- amorphous indium zinc oxide (1:3 In:Zn) with one O replaced by N, at an O site originally bonded to Zn at 1.99 Å, Zn at 2.02 Å, In at 2.13 Å, In at 2.30 Å: DD-PBE0 (remark: a learned potential made the glass; not checked against measurements, and a related check on crystals missed; a single hole may be bound too weakly; one site in one model) transition level below conduction band (+1/0) 1.45 eV, transition level below conduction band (0/-1) 1.48 eV, transition level above valence band (+1/0) 1.40 eV, transition level above valence band (0/-1) 1.37 eV
- a-InGaZnO (In:Ga:Zn = 3:2:1) with one O atom replaced by F, at an O site originally bonded to Ga at 1.85 Å, Ga at 1.88 Å, In at 2.20 Å: DFT-r2SCAN (remark: a learned potential made the glass; not checked against measurements; one site in one model; in a larger cell the conduction band may take its electrons) transition level below conduction band (+1/-1) -1.31 eV
- oxygen vacancy in amorphous In–Ga–Zn–O (In:Ga:Zn = 1:3:6), 154-atom sample no. 8: HSE06 (relaxed in HSE06) (remark: a learned potential made the glass; not checked against measurements; the RPA puts such levels lower in energy) transition level below conduction band (+2/0, between each charge's most stable site) 0.02 eV
- a-InGaZnO (In:Ga:Zn = 4:2:3) with one O atom replaced by N, at an O site originally bonded to Zn at 1.94 Å, In at 2.12 Å, In at 2.24 Å, In at 2.28 Å: DFT-HSE06 (remark: a learned potential made the glass; not checked against measurements, and a related check on crystals missed; the RPA puts such levels lower in energy; one site in one model) transition level below conduction band (+1/-1) 0.80 eV
- a-InGaZnO (In:Ga:Zn = 3:1:1) with one O atom replaced by N, at an O site originally bonded to Ga at 1.85 Å, Ga at 1.95 Å, In at 2.16 Å: HISS (remark: a learned potential made the glass; not checked against measurements, and a related check on crystals missed; a single hole may be bound too weakly; one site in one model) transition level below conduction band (+1/0) 0.48 eV, transition level below conduction band (0/-1) -0.01 eV, transition level above valence band (+1/0) 2.42 eV, transition level above valence band (0/-1) 2.90 eV
- amorphous indium zinc oxide (1:1 In:Zn) with one O replaced by Cl, at an O site originally bonded to Zn at 1.93 Å, In at 2.11 Å, In at 2.13 Å, In at 2.62 Å: DFT-r2SCAN (remark: a learned potential made the glass; not checked against measurements; one site in one model; includes a lasting rearrangement of the glass; in a larger cell the conduction band may take its electrons) transition level below conduction band (+1/-1) -1.23 eV
- oxygen interstitial (O_i) in amorphous InGaZnO4, at a site where it rests at charge 0 as a peroxide ion, with O bonded to In at 2.12 Å, In at 2.16 Å, and O bonded to In at 2.11 Å: HSE06 (relaxed in HSE06) (remark: a learned potential made the glass; not checked against measurements, and a related check on crystals missed; the RPA puts such levels lower in energy; one site in one model) transition level below conduction band (0/-2) 1.11 eV
- a-InGaZnO (In:Ga:Zn = 2:3:1) with one O atom replaced by F, mean over sites: HISS (remark: a learned potential made the glass; not checked against measurements; some of its traps are shallow in r2SCAN, and may ionise in a larger cell) transition level below conduction band (+1/-1) -0.39 eV